Calculated properties

InSH (Pm), +2% uniaxial strain along [001] | r2SCAN+D4 | electron band mass: 0.32 m0